Computed values

BaSrTi2O6 (Fm-3m) (-0.75% isotropic strain within the (001) plane) was studied in MACE-MPA-0 (machine-learned potential), where its energy relative to the unstrained cell equals 1.499 meV/atom and its mean in-plane stress, positive in tension equals -2.560 GPa.

FeCo3Ni (Cm) (-2.25% biaxial (001) strain at constant perpendicular cell length) was studied in EAM (force field), where its energy relative to the unstrained cell equals 14.08 meV/atom and its mean in-plane stress, positive in tension equals -9.685 GPa.

InGaZnO4 (R3m) (+2.4% isotropic strain within the (0001) plane) was studied in PBE, where its energy relative to the unstrained cell equals 9.933 meV/atom and its mean in-plane stress, positive in tension equals 5.219 GPa.

Within MACE-MPA-0 (machine-learned potential), Mn3Co3Ga2 (R-3m) (+1.2% isotropic strain within the (0001) plane) is found to have an energy relative to the unstrained cell of 3.499 meV/atom and a mean in-plane stress, positive in tension of 3.670 GPa.

A 2D sheet of NbMoSe4 (+1.6% in-plane biaxial strain) was studied in PET-MAD-S 1.6 (machine-learned potential), where its energy relative to the unstrained cell equals 5.591 meV/atom and its mean in-plane stress, positive in tension equals 1.617 N/m.

Within PBE, HfZrO4 (P-4m2) (+1.2% isotropic strain within the (100) plane) is found to have an energy relative to the unstrained cell of 2.227 meV/atom and a mean in-plane stress, positive in tension of 2.704 GPa.

Within PBE, InAlP2 (P-4m2) (+1% uniaxial strain along [001]) is found to have an energy relative to the unstrained cell of 0.501 meV/atom and a uniaxial stress, positive in tension of 0.677 GPa.

Within SevenNet-0 (machine-learned potential), Sr2CuO3 (Immm) (+1.5% uniaxial deformation along [010], cell otherwise fixed) is found to have an energy relative to the unstrained cell of 1.735 meV/atom and a uniaxial stress, positive in tension of 2.453 GPa.

KFeCl3 (Pnma) (-0.75% biaxial strain in the (010) plane) was studied in MACE-MPA-0 (machine-learned potential), where its energy relative to the unstrained cell equals 0.352 meV/atom and its mean in-plane stress, positive in tension equals -0.302 GPa.

Sn5SiGe6 (P3m1) (-1% isotropic strain within the (11-20) plane) was studied in PBEsol (remark: doubtful), where its energy relative to the unstrained cell equals 2.254 meV/atom.

TiRuO3 (R3c) (+2% uniaxial deformation along [0001], cell otherwise fixed) was studied in r²SCAN, where its energy relative to the unstrained cell equals 4.094 meV/atom and its uniaxial stress, positive in tension equals 6.869 GPa.

Within PET-MAD-S 1.6 (machine-learned potential), AlB4N5 (R3m) (-2% biaxial strain in the (10-10) plane) is found to have an energy relative to the unstrained cell of 14.09 meV/atom and a mean in-plane stress, positive in tension of -17.45 GPa.

CsCl-type FeAl (-2% isotropic strain within the (110) plane) was studied in MACE-MPA-0 (machine-learned potential), where its energy relative to the unstrained cell equals 10.98 meV/atom and its mean in-plane stress, positive in tension equals -8.137 GPa.

Within GFN1-xTB (tight binding), Ga3Al2As4Sb (R3m) (-0.8% isotropic strain within the (0001) plane) is found to have an energy relative to the unstrained cell of 1.147 meV/atom and a mean in-plane stress, positive in tension of -0.973 GPa.

NbMoV2O8 (Pmmm) (+1.6% biaxial strain in the (001) plane) was studied in SevenNet-l3i5 (machine-learned potential), where its energy relative to the unstrained cell equals 2.617 meV/atom and its mean in-plane stress, positive in tension equals 5.020 GPa.

Within MACE-MPA-0 (machine-learned potential), MgZn4S5 (R3m) (+0.5% isotropic strain within the (0001) plane) is found to have an energy relative to the unstrained cell of 0.435 meV/atom and a mean in-plane stress, positive in tension of 0.664 GPa.

Within PBE, a 2D sheet of Sb2Te3 (+1% in-plane biaxial strain) is found to have an energy relative to the unstrained cell of 1.179 meV/atom and a mean in-plane stress, positive in tension of 0.717 N/m.

Within LDA, hexagonal BN (+1.5% biaxial (0001) strain at constant perpendicular cell length) is found to have an energy relative to the unstrained cell of 13.21 meV/atom and a mean in-plane stress, positive in tension of 16.03 GPa.

A 2D sheet of ZrNBr (-2% in-plane biaxial strain) was studied in LDA, where its energy relative to the unstrained cell equals 11.25 meV/atom and its mean in-plane stress, positive in tension equals -3.736 N/m.

Within PBE, spinel Co3O4 (+1.5% isotropic strain within the (001) plane) (remark: doubtful) is found to have an energy relative to the unstrained cell of 1.244 meV/atom and a mean in-plane stress, positive in tension of 1.705 GPa.

Within PBE, a sheet of InSbSeTe2 (+0.5% biaxial strain in its plane) is found to have an energy relative to the unstrained cell of 0.176 meV/atom and a mean in-plane stress, positive in tension of 0.378 N/m.

Within MACE-MPA-0 (machine-learned potential), CeLaZn4 (Imm2) (+1.5% isotropic strain within the (001) plane) is found to have an energy relative to the unstrained cell of 2.065 meV/atom and a mean in-plane stress, positive in tension of 1.008 GPa.

YCuOS (Pmm2) (+2.4% biaxial (001) strain at constant perpendicular cell length) was studied in r²SCAN, where its energy relative to the unstrained cell equals 15.80 meV/atom and its mean in-plane stress, positive in tension equals 6.068 GPa.

Within LDA, willemite-II Si3N4 (I-43d) (-2% biaxial strain in the (001) plane) is found to have an energy relative to the unstrained cell of 8.390 meV/atom and a mean in-plane stress, positive in tension of -7.023 GPa.

CaBi2Pb (P4/mmm) (+1% [100] uniaxial strain) was studied in SevenNet-l3i5 (machine-learned potential), where its energy relative to the unstrained cell equals 0.067 meV/atom and its uniaxial stress, positive in tension equals 0.070 GPa.

Within LDA+SOC, HfZrS2Se2 (P3m1) (-1.2% isotropic strain within the (0001) plane) is found to have an energy relative to the unstrained cell of 3.026 meV/atom and a mean in-plane stress, positive in tension of -1.820 GPa.

Within PBEsol, WPO5 (Pnma) (+0.5% isotropic strain within the (001) plane) is found to have an energy relative to the unstrained cell of 0.376 meV/atom and a mean in-plane stress, positive in tension of 1.059 GPa.

Within PET-OMAD-S (machine-learned potential), LaYO3 (P-3m1) (-1.6% isotropic strain within the (0001) plane) (remark: doubtful: it relaxed to a cell whose proportions differ from the given one's by over 8%) is found to have an energy relative to the unstrained cell of 2.586 meV/atom and a mean in-plane stress, positive in tension of 2.984 GPa.

zincblende BeSe (+1% [110] uniaxial strain) was studied in GFN1-xTB (tight binding), where its energy relative to the unstrained cell equals 0.896 meV/atom and its uniaxial stress, positive in tension equals 1.674 GPa.

Within MACE-MPA-0 (machine-learned potential), WMo7N8 (P2/m) (+3% [100] uniaxial strain) is found to have an energy relative to the unstrained cell of 13.83 meV/atom and a uniaxial stress, positive in tension of 14.47 GPa.

Within PBEsol, β-quartz SiO2 (+3% biaxial (10-10) strain at constant perpendicular cell length) is found to have an energy relative to the unstrained cell of 22.59 meV/atom and a mean in-plane stress, positive in tension of 8.679 GPa.

In2GaAlSb4 (Cm) (+4.5% isotropic strain within the (001) plane) was studied in MACE-MPA-0 (machine-learned potential), where its energy relative to the unstrained cell equals 26.85 meV/atom and its mean in-plane stress, positive in tension equals 2.807 GPa.